Computed values

cubic W₃SiC₄ (P4̄3m, no. 215) | revPBE | heat of formation 0.44 eV atom⁻¹
rhombohedral InScZnO₄ (R3m, no. 160) | PW91 (remark: doubtful: it includes the strain energy of another functional's geometry) | heat of formation -2.24 eV atom⁻¹
YBi2SbS6 (Cm) | vdW-DF-C09 | heat of formation -0.97 eV atom⁻¹
cubic La₄Ag₈Mg₃In (Pm3̄m, no. 221) | GGA-PBE | heat of formation -0.31 eV atom⁻¹
SnGe3Se4 (Pm-3m) | r2SCAN meta-GGA | heat of formation -0.17 eV atom⁻¹
hexagonal LaLuRh₆B₄ (P6/mmm, no. 191) | r2SCAN meta-GGA | heat of formation -0.74 eV atom⁻¹
rhombohedral CoAuIn₂Al₂ (R3̄m, no. 166) | GGA-PBE | heat of formation -0.21 eV atom⁻¹
tetragonal LiPN₂ (I4̄2d, no. 122) | PBE+D3(BJ) (remark: doubtful: it includes the strain energy of another functional's geometry) | heat of formation -1.01 eV atom⁻¹